Bi3SbTe6, sheet; optB86b-vdW; electron affinity: 4.64 eV
gallium telluride (GaTe), 2D slab; PBEsol+D3; electron affinity: 3.77 eV